First-principles data

At the rev-vdW-DF2 level, the (100) surface plane of CrB-type LaGa (slab thickness = 8.9 Å) shows a calculated band gap Eg of 0.0 eV.

At the r²SCAN level, Y2NiCuC (P4/mmm) shows a unit-cell parameter a of 4.937 angstrom and a c lattice constant of 3.624 angstrom.

At the HSE06 level, a (001) thin film of Zn3In (roughly 8 Å in thickness, outermost In sites occupied by Al) shows an electronic density of states near the Fermi level (within about 0.2 eV) of 0.247 states/eV per atom.

According to r2SCAN+D4, In8Te2Se3S3 (Pm) has a calculated max. energy gap near EF of 0.946 eV and a calculated E_gap (HOMO-LUMO) of 0.946 eV.

According to LDA, a sulfur dopant on a selenium site in Cu2HgSnSeTe3 (Cm, no. 8) (1-in-4 replacement) (remark: doubtful: it includes the strain energy of another functional's geometry) has a substitution energy of -0.3 eV.

According to LDA, the (110) surface plane of Ca2Hf3O8 (C2/m, no. 12) (slab thickness = 10.9 Å) (remark: doubtful: it includes the strain energy of another functional's geometry) has a surface energy per unit area of 1.4 J m⁻².

According to HSE06, the (11-20) surface of CsRbCd2P2 (P-3m1) (11.0 Å film) has a mean NN distance of 2.826 angstrom, a distance between the top and bottom atomic planes of the slab of 10.01 angstrom and a minimum interatomic distance of 2.393 angstrom.

At the vdW-DF2 level, a neutral vacancy on the titanium sublattice (site 2 of 2) in WTi3O8 (P2/m, no. 10) (pure-element reservoirs, 24-atom supercell) (remark: doubtful: it includes the strain energy of another functional's geometry) shows a defect formation enthalpy ΔHf of 6.9 eV.

According to AM05, a chromium dopant on a palladium site in L12 PdCu3 (1-in-8 replacement) has an electronic density of states near the Fermi level (within about 0.4 eV) of 0.415 states/eV per atom, a spin polarization P close to the Fermi level of 8.79 %, a net spin magnetization integrated over the cell of 4.443 Bohr magnetons and a maximum spin magnetic moment on a single atom of 3.322 Bohr magnetons.

At the r²SCAN level, Lu substituting for In in CuInTe2 (I-42d) (1 in 8) (remark: doubtful: the k-mesh, or the interpolation on it, may be too coarse) shows a unit-cell parameter a of 6.275 angstrom and a c lattice constant of 12.44 angstrom.

At the HSE06 level, In2GaP2As (Cm, no. 8) shows a calculated minimum direct energy gap of 1.181 eV and a hole effective mass (harmonic mean over directions) of 0.172 m₀.

According to r2SCAN+rVV10, a cobalt dopant on a nickel site (site 1 of 2) in CsNiF3 (R3m, no. 160) (1-in-6 replacement) (remark: doubtful: it includes the strain energy of another functional's geometry) has a substitution energy of 0.2 eV.

According to PET-OMat-S (machine-learned potential), FeRu2Sn3 (Imma, no. 74) has a polycrystalline shear modulus in the Voigt-Reuss-Hill approximation of 62.93 GPa, a VRH Young's modulus of 161.6 GPa, a highest phonon frequency at q = 0 for the cell used in the calculation of 237.5 cm⁻¹, an energy relative to the composition-weighted average of FeSn and RuSn in their P6/mmm forms of -58.23 meV/atom, a νH of 0.284 and a polycrystalline longitudinal sound velocity of 4.902 km s⁻¹.

At the r²SCAN level, a two-dimensional crystal of ordered Zr0.25Ti0.75Se2 shows a valence band maximum below the vacuum level of 5.5 eV.

At the HISS level, the (100) surface plane of CaMgSb2 (Pmmn, no. 59) (slab thickness = 6.5 Å) shows a vacuum work function of 4.4 eV.

According to BEEF-vdW, neutral antisite ruthenium on the copper sublattice (site 1 of 8) in RuCu8Al3 (P3m1, no. 156) (36-atom simulation cell) has an electronic density of states near the Fermi level (within about 0.4 eV) of 0.398 states/eV per atom.